crystal & space group & case & functional & remark & result \\
\hline
amorphous SiO$_{2}$ with a surface fluorine density of 4.1 nm⁻² & - & O atom (bonded to C and Hf, and to Si of the surface) of intact adsorbed Hf(OMe)4, coverage 0.69 × 10¹⁴ cm⁻² & r²SCAN on r²SCAN+rVV10 geometries & one small patch, and a learned potential made the glass; the surface is metastable, as it has a lower form; at best metastable, as a reacted form is lower & Bader charge on O in the ground state -1.36 e; Bader charge on O in the core-hole state, including the charge of the hole -0.79 e; adsorbate's uptake of Bader electrons in response to core ionisation (overstates the charge transfer) 0.14 \\
gaseous Mo(CH3O)I3 & - & - & ωB97M-V//ωB97X-D3(BJ) & the singlet is spin-contaminated, so the true gap may be twice this & relative energy of the singlet (triplet taken as zero) 32.7 kJ mol⁻¹ \\
ZrO$_{2}$, polar orthorhombic Pca21 structure, O sublattice 1.56% vacant with no charge compensation & - & (111) film, +2% biaxial strain, Zr$_{32}$O$_{63}$ supercell, uniform polarization reversal via the tetragonal phase & LDA & not checked against measurements & ferroelectric switching barrier 30.0 meV per formula unit; total energy change on polarization reversal with the dopant configuration frozen 2.1 meV per formula unit; half the switched polarization along c 52.3 μC/cm2 \\
alpha-Al$_{2}$O$_{3}$ & No. 167 & C replacing Al neighboring Si replacing Al (CAl–SiAl), charge 0, atom: C with 3 O at 1.50 Å and 1 Al at 2.10 Å, part of the defect & HSE06 ΔSCF on r²SCAN geometries & such values missed their lab check & C 1s core-level binding energy shift relative to substitutional C on the Al site in charge state +1 -4.57 eV \\
substitutional V on the Ru site in amorphous Ru$_{80}$P$_{20}$ & - & arithmetic mean over sites & r²SCAN & this method missed its lab check; a learned potential made the glass; sites were chosen for an easy hop of the host's atom & excess activation energy of vacancy-mediated hopping over Ru's own (hop barrier difference less vacancy binding) -0.24 eV \\
Ni(PF$_{3}$)* on Si-precovered Ni-terminated δ-Ni$_{2}$Si(100) (cell axes ordered b < a < c, 15.3 Si per nm²) & - & 1.05 nm² surface supercell & RPBE//rev-vdW-DF2 & the same calculation in rev-vdW-DF2 missed its lab check on clean surfaces & formation energy relative to Ni(s), HF(g), PH$_{3}$(g) and H$_{2}$(g) -2.22 eV; adsorption energy penalty vs. the clean surface (positive = weaker binding) 0.03 eV \\
Mn adatom at a close-packed Al(100) step & - & - & transition-state theory on RPBE with r²SCAN+rVV10's prefactor & the same calculation in r2SCAN+rVV10 missed its lab check on barriers; the adatom is metastable, as it's lower once it enters or rearranges the surface & hop frequency per pathway for crossing the descending step at 25 °C 9e-05 s⁻¹; hop frequency per pathway for crossing the descending step at 100 °C 0.22 s⁻¹; hop frequency per pathway for crossing the descending step at 250 °C 1500 s⁻¹; hop frequency per pathway for crossing the descending step at 400 °C 210000 s⁻¹ \\
O interstitial in an amorphous Ga-Zn mixed oxide (Ga:Zn = 1:2 by moles of metal) & - & site stable as a peroxide at charge 0, O coordinated by Ga (1.94 Å) and Ga (1.94 Å), its partner O by Zn (2.05 Å) and Zn (2.06 Å) & HSE & a learned potential made the glass; not checked against measurements, and a related check on crystals missed; a single hole may be bound too weakly; one site in one model; a lower form exists; includes a lasting rearrangement of the glass & effective electron–electron correlation energy U -0.46 eV \\